Simulation summary

[PBE+D3(BJ)] PbSb4Te7 (P-3m1): density ρ = 6.901 g/cm3, average distance from each atom to its closest neighbor = 3.063 angstrom, lattice constant a = 4.320 angstrom, unit cell dimension c = 23.64 angstrom, average nearest-neighbor distance at the 6-coordinate Sb site = 3.084 angstrom [experiment: a = 4.306, c = 24.017 Å (trigonal)]
[GGA-PBE] SrPbTi2O6 (Pmm2): density ρ = 5.832 g/cm3, average distance from each atom to its closest neighbor = 1.997 angstrom, lattice constant a = 3.821 angstrom, b lattice parameter = 7.679 angstrom, unit cell dimension c = 4.721 angstrom, average nearest-neighbor distance at the 6-coordinate Ti site = 2.108 angstrom
[GGA-PBEsol] GaAs (R-3m): density ρ = 5.222 g/cm3, average distance from each atom to its closest neighbor = 2.454 angstrom, lattice constant a = 4.004 angstrom, unit cell dimension c = 19.88 angstrom, average nearest-neighbor distance at the 4-coordinate As site = 2.462 angstrom [experiment: GaAs (zincblende, F-43m): density 5.31 g/cm³ (300 K)]
[GGA-PBE] chalcopyrite lithium indium disulfide: density ρ = 3.309 g/cm3, average distance from each atom to its closest neighbor = 2.464 angstrom, lattice constant a = 5.743 angstrom, unit cell dimension c = 11.31 angstrom, average nearest-neighbor distance at the 4-coordinate S site = 2.475 angstrom [experiment: LiInS2 (Pna21): density 3.44 g/cm³ (single crystal, annealed, rose-coloured)]